Simulation summary

We ran DFT (LDA) on Sb substituting for S (site 1 of 7) in Ta2Sn2S7Se (P3m1) (1 in 28) and found that its density of states within about 0.4 eV of the Fermi energy is 0.349 states/eV per atom.
We ran r2SCAN+D3(BJ) on a neutral W monovacancy (site 2 of 2) in orthorhombic W3Ta2C5 (Amm2) (calculated in a cell of 30 atoms) and found that its density of states within about 0.4 eV of the Fermi energy is 0.411 states/eV per atom.